Compound  Symmetry  System  Functional  Closest P···P contact [Å]  Minimum P–W nearest-neighbor distance [Å]  Minimum P–Si nearest-neighbor distance [Å]  Closest W···W contact [Å]  Minimum W–Si nearest-neighbor distance [Å]  Closest Si···Si contact [Å]
WSi2  I4/mmm  randomly placed P atoms on Si sites, 5.8 per 100 lattice sites, or 9% of the Si sites  GGA-PBEsol  2.65  2.54  2.58  3.13  2.56  2.57